BLYP gives Ta₂Ni₇ intermetallic in C2/m an average DOS within approximately ±0.2 eV of the Fermi level of 0.696 states/eV per atom.